First-principles data

Within r2SCAN, Ti3Sc2N4 (P-3m1) (-1% biaxial strain in the (0001) plane) is found to have a density of states within about 0.2 eV of the Fermi level of 0.414 states/eV per atom, an energy relative to the unstrained cell of 3.902 meV/atom and a mean in-plane stress, positive in tension of -5.141 GPa.
Within CHGNet 0.3.0 (machine-learned potential), MgCdPbHgSe4 (I-4) is found to have a volume of 31 Å³/atom.
CoHf2Si2 (C2/m) was studied in r2SCAN, where its calculated band gap equals 0.0 eV.
Within PBEsol, Al2Cu6CoRu3 (Cm) (+4.5% uniaxial strain along [010]) is found to have a lattice constant a of 13.48 Å, a lattice constant b of 4.146 Å, a lattice constant c of 5.857 Å, a density of 8.959 g/cm³, a mean distance to the nearest neighbour of 2.453 Å and a shortest distance from Cu to its first shell of neighbours of 2.404 Å.